Calculated properties

| formula | space group | method | result |
|---|---|---|---|
| monoclinic Mo6CoNiB6 | No. 12 | DFT-PBEsol | average bond length from Co to its 4 closest atoms 2.046 Å; average bond length from Ni to its 4 closest atoms 2.065 Å |
| orthorhombic Ti3Co2PdGe3 | No. 38 | DFT-PBEsol | average bond length from Co to its 4 closest atoms 2.367 Å |
| Co2Ni4P3 | Amm2 | DFT-PBE | average bond length from Co to its 4 closest atoms 2.381 Å |